With r2SCAN on HSE06 geometries, we obtain for the complex formed by a carbon substitutional on aluminum and a carbon substitutional on oxygen in alpha-aluminum oxide (charge 0, spin 1/2, about C1 symmetry, nucleus: Al with 5 O at 1.83 to 1.98 Å and 1 C at 2.23 Å, 2.23 Å from the atom with the most spin) a ²⁷Al nuclear quadrupole coupling constant (NQCC) of 3.01 MHz and a local spin population from Voronoi analysis of 0.024 electrons. Calculations on the complex formed by a boron substitutional on aluminum and a zirconium substitutional on aluminum in w-aluminum nitride (charge 0, spin 1/2, about C1 symmetry, nucleus: Al with 4 N at 1.87 to 1.91 Å, 3.03 Å from the atom with the most spin) with PBEsol on HSE06 geometries yield a ²⁷Al nuclear quadrupole coupling constant (NQCC) of -3.01 MHz and a local spin population from Voronoi analysis of 0.017 electrons.